Simulation summary

r2SCAN ΔSCF on r2SCAN+rVV10 geometries predicts that a Ru atom (in C7H9O3Ru; bonded to 3 C, and to 2 O of the surface) of the adsorbed product of the step O-Ru(EtCp)* + O3 → O-Ru(EtCpO3)* (earlier: Ru(EtCp)(dmpd) binds at O-H and loses dmpd as Hdmpd; dmpd = 2,4-dimethylpentadienyl) on SiO2(101) (α-cristobalite, single SiOH: 4.9 nm⁻²) (at a coverage of 0.61/nm²) (remark: not checked against measurements; the product may have lower forms; about the mean of a spin-split line; less sure for a transition metal in a compound) has a core-level Ru 3d5/2 binding-energy shift (relative to Ru bonded to 10 C in gaseous Ru(EtCp)(dmpd)) of 1.20 eV, an initial-state part of the Ru 3d5/2 shift (relative to Ru bonded to 10 C in gaseous Ru(EtCp)(dmpd)) of 1.28 eV and a final-state (screening) part of the Ru 3d5/2 shift (relative to Ru bonded to 10 C in gaseous Ru(EtCp)(dmpd)) of -0.08 eV.